Computed values

r²SCAN predicts that a nitrogen self-interstitial in β-trisilicon tetranitride (charge +1, on the N site with 3 Si at 1.73 Å, atom: N with 1 N at 1.24 Å and 2 Si at 1.75 to 1.87 Å, bonded to the defect's own N) has a ground-state Bader charge of N of -0.93 e.